## Z-phase CrNTa
OFR2 results
volume: 11 Å3/atom

## WNbS2Se2 in R3m
DFT (LDA) results
volume: 19 Å3/atom